Crystal, System, Theory, Remark, Result
"SiO₂ (amorphous, Si:OH = 6:1, model formula Si₃₆O₇₅H₆)", "reaction Si-O + HCl → Si-Cl + H-O of one molecule with one Si-O bond, one site chosen for a low-lying TS, d(Si–O) = 1.61 Å, ∠Si–O–Si = 140°, 4 O on the attacked Si, 2 Si on the leaving O", r²SCAN on r²SCAN+rVV10 geometries, the same calculation in r2SCAN+rVV10 missed its lab check on reaction energies; the glass is a bond-switching model, energy of the product minus that of the free molecule plus the empty glass 0.59 eV
clean (110) facet of W, "reaction Hf(NEtMe)4 → C12H31HfN4* + H* (by C-H scission; Hf(NEtMe)4 = tetrakis(ethylmethylamido)hafnium) at a full inhibitor layer of acetylacetone (enol) (bound by Hacac → C5H7O2* + ½ H2; 2.7 per nm²), lateral cell area: 1.48 nm²", optB88-vdW//r²SCAN+rVV10, "not checked against measurements; a product has no bond to the surface, and might desorb", "reaction energy to the adsorbed products, relative to the separated reactants -0.24 eV"
native copper oxide modeled as Cu₂O(100) with 5.6 bridging OH nm⁻², "reaction [C2H3O2]* + Ru(EtCp)2 → EtCp* + [C2H3O2]Ru(EtCp)* (Ru(EtCp)2 = bis(ethylcyclopentadienyl)ruthenium) at a full inhibitor layer of acetic acid (bound by AcOH + OH* → C2H3O2* + H2O; 5.6 per nm²), lateral cell area: 1.43 nm²", HSE06-D3(BJ)//r²SCAN+rVV10, "not checked against measurements; a surface atom is drawn up, over an unknown barrier", "reaction energy to the adsorbed products, relative to the separated reactants 3.82 eV"
bare Ru(0001), "reaction CHO2* → CHO* + O* at a full inhibitor layer of HCOOH (bound by HCOOH → CHO2* + ½ H2; 7.6 per nm²), 1.57 nm² cell", rev-vdW-DF2//r²SCAN+rVV10, r2SCAN+rVV10 missed its lab check on layers' densities and losses; the products may lie far above their lowest places, "E_rxn, adsorbed final state 1.90 eV"
decomposition of adsorbed Al(CH₂CHCH₂)(CH₃) to adsorbed Al(CH₂CHCH₂) and adsorbed CH₃ on Al/Ir-terminated IrAl(110), -, optB88-vdW//rev-vdW-DF2, this method puts whole depositions too far uphill, reaction energy for separately adsorbed reactants and products 0.47 eV
AlH₃I* → AlH₂I* + H* on Al/Sc-terminated Al₃Sc(111), -, RPBE//rev-vdW-DF2, this method puts whole depositions too far uphill; a pose with a barely broken bond is lower, reaction energy for separately adsorbed reactants and products -0.60 eV
the reaction HI* + O* → OH* + I* on Cu(111), -, rev-vdW-DF2, not checked against measurements, reaction energy for separately adsorbed reactants and products -2.16 eV
H-passivated Si(100)-2×1 with each dimer atom bonded to one H, "reaction Si-H* + SnCl4 → Si-Cl* + SnHCl3, lateral cell area: 1.18 nm²", rev-vdW-DF2//r²SCAN+rVV10, not checked against measurements, "reaction energy to the adsorbed products, relative to the separated reactants -0.50 eV; reaction energy from the separated reactants to the separated products -0.24 eV; desorption energy of the gaseous by-product 0.26 eV"